Calculated properties

indium aluminum gallium phosphide (In6Al3GaP10) (Pm) (biaxial ε∥ = -4.5%, (100) plane) was studied in PBEsol, where its hole mass (harmonic mean over directions) equals 0.227 m_e, its energy relative to the unstrained cell equals 46.78 meV/atom and its mean in-plane stress, positive in tension equals -7.317 GPa. titanium manganese selenide (TiMnSe4) (C2/m) was studied in rVV10, where its lowest optical phonon at the zone centre (negative if imaginary) equals -46.33 cm⁻¹. Ta7Co intermetallic (Im-3m) was studied in r2SCAN+rVV10, where its volume equals 16.8 Å³/atom. CsSrH3 (Pm-3m) was studied in GW (G0W0 from PBE), where its calculated smallest direct gap equals 4.878 eV. vanadium selenide (V2Se3) (P-31c) was studied in r2SCAN, where its net moment equals 0.80 μB/atom. nickel germanide (Ni2Ge) (P6_3/mmc) was studied in PBEsol+DMFT, where its largest lasting moment of a d shell in the paramagnet equals 0.084 μB, its largest instantaneous moment of a d shell equals 0.995 μB and its mass enhancement of the quasiparticles equals 1.361. GaSc2N3 (Cmcm) (Cmcm order with 22% unlike pairs) was studied in r2SCAN, where its density equals 4.424 g/cm³, its mean distance to the nearest neighbour equals 2.053 Å, its lattice constant a equals 3.541 Å, its lattice constant b equals 19.00 Å and its lattice constant c equals 4.499 Å. barium calcium tin antimonide (BaCa3Sn2Sb4) (C2) (1 GPa) was studied in PBEsol, where its volume equals 29.5 Å³/atom.